Formula, Symmetry, Method, Volume [Å³/atom]
Ti₅Pd, "P4/mmm, no. 123", DFT-LDA, 15.6
K₂ThBr₆, "P3̄1m, no. 162", HSE06+D3(BJ), 37.7
CuGa₃Sb₂Se₂, "P4̄m2, no. 115", PBEsol+D3(BJ), 24.3
ZnPbSn2P3Sb, P1, PET-OMAD-S (machine-learned potential), 26.7